## B4 zinc(II) oxide, (0001)-plane biaxial strain: +1%
HSE06@PBE results
calculated minimum vertical band gap: 2.583 eV
experiment: unstrained ZnO (wurtzite, P63mc): band gap = 3.2 eV

## ScInN2 (P3m1), ε_biax = -3% in the (0001) plane, all other strains zero
GGA-PBEsol results
mean NN distance: 2.067 angstrom
shortest Sc–X distance (X in the first shell): 2.054 angstrom
d_max from Sc to its first coordination shell: 2.055 angstrom